According to r2SCAN+rVV10, the (010) surface of Fe4Co (Fmmm) (7.9 Å film) has a calculated bandgap energy of 0.00 eV.

At the r2SCAN+SOC level, AlCuW (P3112) shows a N(E) within ~0.2 eV of E_F of 0.548 states/eV per atom.

According to MACE-MPA-0 (machine-learned potential), the GaPt4Sn (101) surface (P4/mmm) (t_film = 13.7 Å) has a surface energy of 1.18 J/m^2.

According to HSE06 hybrid DFT, MnAu2Zn (Fm-3m) has a magnetic moment per atom of 1.13 Bohr magnetons per atom. When MnAu2Zn (B2, Pm-3m) is measured, the saturation moment per atom is 1.15 μB.